Computed values

An O atom (bonded to 1 In and 2 Ga at 1.79 to 2.08 Å) in low-density amorphous InGaZnO4 (4.75 g/cm³) (melt-quench model no. 4, without defects) was studied in r2SCAN meta-GGA (remark: such values missed their lab check; a learned potential made the glass), where its ¹⁷O quadrupole coupling constant (C_Q) equals 5.54 MHz and its electric-field-gradient (EFG) asymmetry η equals 0.50.